Formula; Symmetry; System; Functional; Remark; Substitutional energy [eV]
L12 PtAu₃; -; Ni-for-Pt substitution, 1 in 8; PET-OMat-S (machine-learned potential); -; 0.28
Mg2SnSiN4; I-4; C substituting for N, 1 in 16; DFT (PBE); -; 3.61
α-dicobalt silicide; -; Ni-for-Co substitution (site 1 of 2), 1 in 16; r2SCAN meta-GGA; -; -0.35
SnGe₃Si₈; P3m1; P-for-Si substitution (site 5 of 8), 1 in 24; DFT (PBE); doubtful: it includes the strain energy of another functional's geometry; 0.31
IGZO (InGaZnO₄); R3m; Al-for-Zn substitution, 1 in 4; DFT-LDA; doubtful: it includes the strain energy of another functional's geometry; -2.75
cadmium metagermanate (CdGeO₃); R3̄c; Sb-for-Ge substitution, 1 in 8; DFT (PBEsol); -; 1.40
Cd2SSe; P3m1; Ga substituting for Cd (site 3 of 6), 1 in 18; DFT (PBEsol); -; 0.73
NaLaZr₂O₆; Imm2; Br-for-O substitution (site 2 of 3), 1 in 18; AM05; doubtful: it includes the strain energy of another functional's geometry; 4.66
Mo2S2SeTe; P3m1; Cl substituting for Te, 1 in 4; r2SCAN meta-GGA; doubtful: it includes the strain energy of another functional's geometry; -0.31
NbMoSe₄; P6̄m2; vanadium-for-Mo substitution, 1 in 4; SevenNet-l3i5 (machine-learned potential); doubtful: it includes the strain energy of another functional's geometry; -0.21
L12 TaCo₃; -; Sc-for-Ta substitution, 1 in 8; PET-OMAD-S (machine-learned potential); -; 0.70
Zr2Ta5C7; P-1; W substituting for Ta (site 1 of 3), 1 in 10; PBE+rVV10L; doubtful: it includes the strain energy of another functional's geometry; 1.69
WVS2Te2; P-6m2; Br substituting for Te, 1 in 8; PBE+D3(BJ); -; -1.00
Ti4C3N; R-3m; Cl substituting for N, 1 in 4; DFT (PBEsol); doubtful: it includes the strain energy of another functional's geometry; 3.41
InGaN2; R3m; Sn substituting for Ga, 1 in 7; DFT (PBE); -; 1.31
Pt₃PdSi₂; C222; Au-for-Pd substitution, 1 in 4; PET-OMat-S (machine-learned potential); -; 1.22
Ga2AlAs3; P3m1; Pb substituting for Ga (site 1 of 2), 1 in 8; DFT-LDA; doubtful: it includes the strain energy of another functional's geometry; 1.73
ordered Mg₀.₂₅Cd₀.₂₅Zn₀.₅O; Amm2; Ga-for-Cd substitution, 1 in 4; PET-OMat-S (machine-learned potential); -; -1.50
TiMoS₂Te₂; P3m1; Cl-for-S substitution (next to 3 Mo), 1 in 8; r²SCAN+D3(BJ); -; 0.49
Hf₂ZrS₆; P3̄m1; Cl-for-S substitution (site 1 of 3), 1 in 24; vdW-DF-C09; doubtful: it includes the strain energy of another functional's geometry; -0.41
2H-molybdenum ditelluride; -; Cl-for-Te substitution, 1 in 16; revTPSS; doubtful: it includes the strain energy of another functional's geometry; 0.19
Na3As-type sodium antimonide; -; Pb-for-Na substitution (11-fold site), 1 in 18; LAK; doubtful: it includes the strain energy of another functional's geometry; 1.12
InGa₄AlP₆; P3m1; Ti-for-Ga substitution (site 1 of 4), 1 in 12; DFT (PBEsol); -; 0.44
Ge3Sn3N8; R-3m; Bi substituting for Sn, 1 in 6; DFT (PBEsol); -; 3.08
A15 Mo3Ga; Pm-3n; Al substituting for Ga, 1 in 8; r2SCAN meta-GGA; -; -0.31
Sn3SiC4; P-43m; P substituting for Sn, 1 in 12; PET-OMat-S (machine-learned potential); -; -0.55
SnSSe; P3m1; Te substituting for Se (site 2 of 3), 1 in 12; vdW-DF-cx; doubtful: it includes the strain energy of another functional's geometry; 0.62
ordered AcOBr₀.₅Cl₀.₅; P4mm; Se-for-Cl substitution, 1 in 4; r2SCAN meta-GGA; -; 3.14
ordered In₀.₆Al₀.₄As₀.₂Sb₀.₈; Cm; Pb-for-In substitution (site 2 of 3), 1 in 9; DFT (PBE); doubtful; 0.75
ZnAl₂; P3̄m1; In-for-Al substitution (next to 12 Al), 1 in 16; PET-OMat-S (machine-learned potential); -; 0.77
Sc₃InGa₂N₆; Cm; O-for-N substitution (next to 1 Ga and 5 Sc), 1 in 12; MACE-MPA-0 (machine-learned potential); -; -2.95
ZrNb₂CN₂; C2/m; Ti-for-Zr substitution, 1 in 5; r2SCAN meta-GGA; -; 0.09